When As_{O} in cubic perovskite ZrBaO₃ (sublattice concentration 1/24) is calculated with PBEsol0, the computed gap between filled and empty levels is 1.864 eV, the net spin moment of the cell is 1 μB and the largest spin moment on one atom is 0.425 μB.
We ran TM on ZrCo₂Si₂ in I4/mmm, no. 139 and found that its density of states within about 0.4 eV of the Fermi level is 0.519 states/eV per atom.
When NaAlSe2 in I-42d is calculated with PBEsol, the formation energy is -1.00 eV per atom.
When K substituting for Rb in RbPO3 in P21/c (1 in 8) is calculated with r²SCAN+rVV10 (remark: doubtful: the cell isn't fully relaxed), the computed widest gap near the Fermi level is 6.122 eV and the computed gap between filled and empty levels is 6.122 eV.